Calculated properties

At the vdW-DF3-opt2 level, Sc6InGa2S3 [C2/m] shows a density of states within about 0.4 eV of the Fermi level of 0.470 states/eV per atom.
According to HSE06 hybrid DFT, Fe₃GaGe₂ [Cmmm] has a density of states within about 0.4 eV of the Fermi level of 0.343 states/eV per atom, a spin polarisation near the Fermi level of -6.42 % and a largest spin moment on one atom of 2.828 μB.
According to LAK, CoSn₂ [I4/mcm] has a density of states within about 0.4 eV of the Fermi level of 0.506 states/eV per atom.
According to r2SCAN meta-GGA, YNi₂GeAs [Fmm2] has a density of states within about 0.4 eV of the Fermi level of 0.501 states/eV per atom.